Simulation summary

one added water molecule (whole or as two hydroxyls) in amorphous In-Zn oxide (In:Zn = 2:1), at a site beside a void where it rests at charge 0 as two hydroxyls, with O bonded to Zn at 1.94 Å, In at 2.24 Å, and O bonded to Zn at 2.10 Å, In at 2.21 Å, In at 2.25 Å by HISS (remark: a learned potential made the glass; not checked against measurements, and a related check on crystals missed; one site in one model; includes a lasting rearrangement of the glass) => E$_{2OH}$ − E$_{molecule}$ -1.55 eV
one H2O molecule incorporated in a-InGaZnO$_{4}$ (intact or as two OH groups), at a site beside a void where it rests at charge 0 as two hydroxyls, with O bonded to Ga at 1.87 Å, In at 2.23 Å, and O bonded to Zn at 1.99 Å, In at 2.12 Å by r2SCAN (remark: a learned potential made the glass; not checked against measurements, and a related check on crystals missed; one site in one model) => E$_{2OH}$ − E$_{molecule}$ -0.20 eV
one added water molecule (whole or as two hydroxyls) in amorphous In-Zn oxide (In:Zn = 1:5), at a site beside a void where it rests at charge 0 as two hydroxyls, with O bonded to Zn at 1.98 Å, Zn at 2.01 Å, In at 2.25 Å, and O bonded to Zn at 1.98 Å, In at 2.24 Å by HSE06 (remark: a learned potential made the glass; not checked against measurements, and a related check on crystals missed; one site in one model) => E$_{2OH}$ − E$_{molecule}$ -0.86 eV
one added water molecule (whole or as two hydroxyls) in amorphous In-Ga oxide (In:Ga = 2:1), at a site beside a void where it rests at charge 0 as two hydroxyls, with O bonded to Ga at 1.86 Å, In at 2.16 Å, and O bonded to Ga at 1.87 Å, In at 2.17 Å by r2SCAN (remark: a learned potential made the glass; not checked against measurements, and a related check on crystals missed; one site in one model) => E$_{2OH}$ − E$_{molecule}$ -0.62 eV
one added water molecule (whole or as two hydroxyls) in amorphous In-Zn oxide (In:Zn = 1:1), mean over sites beside voids by HSE06 (remark: a learned potential made the glass; not checked against measurements, and a related check on crystals missed) => E$_{2OH}$ − E$_{molecule}$ -0.66 eV
single H2O inserted into amorphous In-Ga-Zn oxide (2:3:1 cation ratio) as an intact molecule or an OH pair, at a site beside a void where it rests at charge 0 as two hydroxyls, with O bonded to In at 2.09 Å, In at 2.21 Å, and O bonded to Zn at 1.94 Å, In at 2.14 Å by DD-PBE0 (remark: a learned potential made the glass; not checked against measurements, and a related check on crystals missed; one site in one model) => E$_{2OH}$ − E$_{molecule}$ -0.57 eV
single H2O inserted into amorphous In-Ga-Zn oxide (2:1:3 cation ratio) as an intact molecule or an OH pair, at a site beside a void where it rests at charge 0 as two hydroxyls, with O bonded to Ga at 2.02 Å, In at 2.12 Å, and O bonded to Ga at 1.89 Å, Zn at 2.06 Å, In at 2.43 Å by HSE06 (remark: a learned potential made the glass; not checked against measurements, and a related check on crystals missed; one site in one model) => E$_{2OH}$ − E$_{molecule}$ -0.54 eV
one added water molecule (whole or as two hydroxyls) in amorphous In-Ga oxide (In:Ga = 1:5), at a site beside a void where it rests at charge 0 as two hydroxyls, with O bonded to Ga at 1.96 Å, Ga at 2.25 Å, In at 2.31 Å, and O bonded to Ga at 1.91 Å, Ga at 1.96 Å by HISS (remark: a learned potential made the glass; not checked against measurements, and a related check on crystals missed; one site in one model) => E$_{2OH}$ − E$_{molecule}$ -0.33 eV
one added water molecule (whole or as two hydroxyls) in amorphous In-Ga oxide (In:Ga = 3:1), at a site beside a void where it rests at charge 0 as two hydroxyls, with O bonded to Ga at 1.95 Å, In at 2.14 Å, In at 2.30 Å, and O bonded to Ga at 1.88 Å, In at 2.24 Å by DD-PBE0 (remark: a learned potential made the glass; not checked against measurements, and a related check on crystals missed; one site in one model; includes a lasting rearrangement of the glass) => E$_{2OH}$ − E$_{molecule}$ -0.85 eV
one added water molecule (whole or as two hydroxyls) in amorphous In-Zn oxide (In:Zn = 1:3), mean over sites beside voids by r2SCAN (remark: a learned potential made the glass; not checked against measurements, and a related check on crystals missed; the sites that gave a value needn't be typical) => E$_{2OH}$ − E$_{molecule}$ -0.46 eV
single H2O inserted into amorphous In-Ga-Zn oxide (1:2:1 cation ratio) as an intact molecule or an OH pair, at a site beside a void where it rests at charge 0 as two hydroxyls, with O bonded to Ga at 1.94 Å, Zn at 2.23 Å, In at 2.29 Å, and O bonded to Ga at 2.10 Å, Ga at 2.13 Å, Zn at 2.44 Å by r2SCAN (remark: a learned potential made the glass; not checked against measurements, and a related check on crystals missed; one site in one model) => E$_{2OH}$ − E$_{molecule}$ -0.10 eV
one added water molecule (whole or as two hydroxyls) in amorphous In-Zn oxide (In:Zn = 5:1), at a site beside a void where it rests at charge 0 as two hydroxyls, with O bonded to In at 2.12 Å, In at 2.12 Å, In at 2.19 Å, and O bonded to Zn at 2.13 Å, Zn at 2.15 Å, In at 2.16 Å by HSE06 (relaxed in HSE06) (remark: a learned potential made the glass; not checked against measurements, and a related check on crystals missed; one site in one model) => E$_{2OH}$ − E$_{molecule}$ -0.50 eV
one added water molecule (whole or as two hydroxyls) in amorphous In-Zn oxide (In:Zn = 1:2), at a site beside a void where it rests at charge 0 as two hydroxyls, with O bonded to In at 2.12 Å, In at 2.20 Å, and O bonded to Zn at 1.99 Å, In at 2.25 Å, In at 2.33 Å by HSE06 (remark: a learned potential made the glass; not checked against measurements, and a related check on crystals missed; one site in one model) => E$_{2OH}$ − E$_{molecule}$ -0.18 eV
single H2O inserted into amorphous In-Ga-Zn oxide (1:3:6 cation ratio) as an intact molecule or an OH pair, at a site beside a void where it rests at charge 0 as two hydroxyls, with O bonded to Ga at 1.93 Å, Zn at 2.18 Å, In at 2.28 Å, and O bonded to Zn at 2.00 Å, Zn at 2.08 Å, Ga at 2.12 Å by HSE06 (relaxed in HSE06) (remark: a learned potential made the glass; not checked against measurements, and a related check on crystals missed; one site in one model) => E$_{2OH}$ − E$_{molecule}$ -0.29 eV
one added water molecule (whole or as two hydroxyls) in amorphous Ga-Zn oxide (Ga:Zn = 2:1), at a site beside a void where it rests at charge 0 as two hydroxyls, with O bonded to Ga at 1.87 Å, Zn at 2.12 Å, and O bonded to Ga at 1.92 Å, Zn at 2.05 Å, Zn at 2.16 Å by DD-PBE0 (remark: a learned potential made the glass; not checked against measurements, and a related check on crystals missed; one site in one model; includes a lasting rearrangement of the glass) => E$_{2OH}$ − E$_{molecule}$ -0.28 eV
one added water molecule (whole or as two hydroxyls) in amorphous Ga-Zn oxide (Ga:Zn = 1:5), at a site beside a void where it rests at charge 0 as two hydroxyls, with O bonded to Zn at 2.01 Å, Zn at 2.05 Å, Zn at 2.09 Å, and O bonded to Ga at 1.94 Å, Zn at 2.07 Å, Zn at 2.12 Å by HSE06 (relaxed in HSE06) (remark: a learned potential made the glass; not checked against measurements, and a related check on crystals missed; one site in one model; includes a lasting rearrangement of the glass) => E$_{2OH}$ − E$_{molecule}$ -0.38 eV